DFT results

[r2SCAN+rVV10] elpasolite Cs2NaPuCl6: μ0M = 0.19 T
[DFT (r2SCAN)] CuAuSeS3 in P21/m: Vzz at the Au nucleus = 22.2 ×10²¹ V/m², asymmetry parameter η of the Au EFG tensor = 0.13
[r2SCAN + SOC] MgTi2MnIr2Ga2 in P-4m2: MAE density = -0.12 MJ/m³, magneto-crystalline anisotropy energy E_MCA = -0.086 meV per magnetic atom
[r2SCAN + SOC] MnNi4Al3 in R-3m: mL(Mn) with spins along the c direction = 0.017 μB, orbital moment per Mn atom (M ∥ a) = 0.015 μB
[DFT (r2SCAN)] C40 NbGe2: rms displacement of Nb along c at 298 K = 0.055 angstrom, rms thermal displacement of Nb atoms normal to the c axis at 298 K = 0.056 angstrom, rms displacement of Ge along c at 298 K = 0.063 angstrom, rms thermal displacement of Ge atoms normal to the c axis at 298 K = 0.070 angstrom
[DFT (r2SCAN)] MgPd2PtB in P4/mmm: unsigned quadrupole coupling constant (QCC) of Pd = 37.5 MHz, Vzz at the Pt nucleus = -14.1 ×10²¹ V/m², asymmetry parameter η of the Pt EFG tensor = 0.00
[DFT (r2SCAN)] Ta3WMo in C2/m: lowest volume plasmon energy Ep = 14.84 eV
[r2SCAN + SOC] Ag3InAl2Se6 in I-4 (remark: The undoped crystal's own electrons and holes change the coefficient by 10 μV/K or more up to 10¹⁸ per cm³ at 900 K, and the second set's often at heavier doping and lower temperature too. Those values hang on the gap, and on giving electrons and holes the same relaxation time. r2SCAN usually makes a gap too narrow. HSE06 gives these bands a gap of 1.75 eV): undoped Seebeck coefficient α at 600 K (scattering rate ∝ DOS) = -1018 μV/K
[r2SCAN + SOC] RhPd6Au in P4/mmm: mL(Rh) with spins along the c direction = 0.130 μB, orbital moment per Rh atom (M ∥ a) = 0.129 μB
[hybrid DFT (HSE06)] BaInTeO6 in P312: max. abs. magnetic moment per O atom (within atomic spheres) = 0.29 μB
[DFT (r2SCAN)] LiBaBO3 in P21/c, at 300 K: heat-capacity-weighted anharmonic phonon linewidth as a percentage of frequency = 3.3
[DFT (r2SCAN)] RbMnSb in P4/nmm: AFM ordering temperature (TN) = 243 K, maximum magnon velocity = 25 km s⁻¹
[HSE06 + SOC] MgV2O6 in C2/c, valence-band holes: peak τ-scaled power factor σS²/τ at 300 K = 11 ×10¹⁰ W/(m K² s), peak τ-scaled power factor σS²/τ at 600 K = 18 ×10¹⁰ W/(m K² s), peak τ-scaled power factor σS²/τ at 900 K = 20 ×10¹⁰ W/(m K² s)
[r2SCAN + SOC] Zr2CoPdCu2In2 in P-4m2: MAE density = 0.019 MJ/m³, magneto-crystalline anisotropy energy E_MCA = 0.015 meV per magnetic atom
[r2SCAN + SOC] CoRhPt6 in P4/mmm: MAE density = 1.24 MJ/m³, magneto-crystalline anisotropy energy E_MCA = 0.91 meV per magnetic atom, μ₀H_K = 5.9 T, hardness parameter κ = 2.35, theoretical (BH)_max = 56 kJ/m³
[r2SCAN+rVV10] Rb2Hg2Te2Se in C2/m: Vzz at the Hg nucleus = 19.1 ×10²¹ V/m², asymmetry parameter η of the Hg EFG tensor = 0.09
[DFT (r2SCAN)] monoclinic ZnWO4: rms displacement of Zn along c at 298 K = 0.075 angstrom, rms displacement of W along the b axis at 298 K = 0.059 angstrom, rms displacement of W along c at 298 K = 0.054 angstrom
[DFT (r2SCAN)] LaRhPt in Imma: Vzz at the Pt nucleus = -27.6 ×10²¹ V/m², asymmetry parameter η of the Pt EFG tensor = 0.06
[r2SCAN + SOC] BaYAgS3 in Cmcm: electrical conductivity per relaxation time σ/τ of the undoped material at 900 K = 2.4e-05 ×10¹⁸ per Ω m s
[r2SCAN+rVV10 with HSE06 band edges] HfS2 in R-3m, Gd(Hf) center, Δμ at the growth limit of lowest defect ΔHf: formation energy at the VBM for charge state 0 = 2.06 eV, formation energy at the VBM for charge state -1 = 2.09 eV
[r2SCAN+U] K3Fe2O4 in Fdd2: root-mean-square displacement of oxygen atoms along a at 298 K = 0.105 angstrom, rms displacement of O along the b axis at 298 K = 0.106 angstrom, rms displacement of O along c at 298 K = 0.109 angstrom
[r2SCAN+rVV10] Co2MnAl (100) (Fm-3m)/KrF2 (101) (I4/mmm) interface (remark: this method failed a lab check: work of separation): ideal work of separation (W_sep) = 4.61 J/m^2
[r2SCAN+rVV10] CsHgScBr6 in P312: Vzz at the Hg nucleus = 0.84 ×10²¹ V/m², asymmetry parameter η of the Hg EFG tensor = 0.00
[DFT (r2SCAN)] NbCoIrGa in I-4m2: Vzz at the Ir nucleus = -3.96 ×10²¹ V/m², asymmetry parameter η of the Ir EFG tensor = 0.00, unsigned quadrupole coupling constant (QCC) of Ir = 78.1 MHz, Ir NQR frequency ν_NQR (highest line) = 39.1 MHz